Computed values

When the recoil ejection of Cl from the surface of α-quartz SiO<sub>2</sub>(0001) with 9.7 nm⁻² of geminal silanols and 4.2 nm⁻² of added HCl (kick along the outward normal to the Cl atom, which has no covalent bonds to the surface and lies 1.03 Å below the highest atom, 1.44 nm² cell at 0 K, one trajectory after a recoil of 2.07 eV, the departing fragment being the kicked atoms with any ligands that hung on them, less any that have broken away) is calculated with r2SCAN molecular dynamics (remark: may be off, as the trajectory didn't conserve energy well), the kinetic energy of the departing fragment along the normal (at 155.8 fs) is 0.41 eV, the kinetic energy of the departing fragment along the normal (at 193.09 fs) is 0.23 eV, the kinetic energy of the departing fragment along the normal (at 243.39 fs) is 0.13 eV, the kinetic energy of the departing fragment along the normal (at 294.81 fs) is 0.19 eV, the kinetic energy of the departing fragment along the normal (at 342.34 fs) is 0.16 eV and the kinetic energy of the departing fragment along the normal (at 394.16 fs) is 0.19 eV.
We ran r2SCAN molecular dynamics on the recoil ejection of MoF from the surface of monolayer of MoS<sub>2</sub> with S replaced by F at 2.9 per nm² (E<sub>kick</sub> = 11.29 eV away from the surface along its normal, on MoF as a whole incl. bridging ligands, single run, 3 Mo-S, 2 Mo-F and 1 F-Mo anchoring bonds, Mo 1.51 Å below the topmost atom, 1.40 nm² cell, 0 K, fragment tracked as kicked atoms with attached ligands, dissociated ones removed) and found that its kinetic energy of the departing fragment along the normal (at 13.73 fs) is 7.83 eV, its kinetic energy of the departing fragment along the normal (at 28.15 fs) is 4.97 eV, its kinetic energy of the departing fragment along the normal (at 46.95 fs) is 4.10 eV, its kinetic energy of the departing fragment along the normal (at 65.55 fs) is 3.60 eV, its kinetic energy of the departing fragment along the normal (at 88.39 fs) is 3.19 eV and its kinetic energy of the departing fragment along the normal (at 108.01 fs) is 3.03 eV.